Compound  Case  Functional  Remark  Result
CH₃CH₂I(ads) → CH₂CH₂I(ads) + H(ads) on the Mo(110) surface  -  harmonic transition-state theory on RPBE//rev-vdW-DF2  the path may rise further; only an estimate, as no saddle converged; further bonds break past the saddle  log10 of the forward rate constant in s⁻¹ (200 °C) 9.3; log10 of the forward rate constant in s⁻¹ (300 °C) 9.8; log10 of the forward rate constant in s⁻¹ (400 °C) 10.1; log10 of the reaction probability per collision from the gas (300 °C) -1.8
loss of H from the side group of cyclo[C(CH(CH₃)₂)CHCHC(CH₂)CHCH]* to the surface, giving cyclo[C(C(CH₃)₂)CHCHC(CH₂)CHCH]* + H*, on Ru(0001)  -  harmonic transition-state theory on rev-vdW-DF2  this method missed its lab check on barriers  log10 of the forward rate constant in s⁻¹ (200 °C) 8.5; log10 of the forward rate constant in s⁻¹ (300 °C) 9.2; log10 of the forward rate constant in s⁻¹ (400 °C) 9.7; log10 of the backward rate constant in s⁻¹ (300 °C, per site at unit coverages) 6.2
the reaction Rh(C2H4)2(acac)* → Rh(C2H4)2* + acac* on Rh(211)  acac: acetylacetonate  harmonic transition-state theory on optB88-vdW//rev-vdW-DF2  the same calculation in rev-vdW-DF2 missed its lab check on barriers  log10 of the forward rate constant in s⁻¹ (200 °C) 10.6; log10 of the forward rate constant in s⁻¹ (300 °C) 11.3; log10 of the forward rate constant in s⁻¹ (400 °C) 11.8; log10 of the reaction probability per collision from the gas (300 °C) 0.0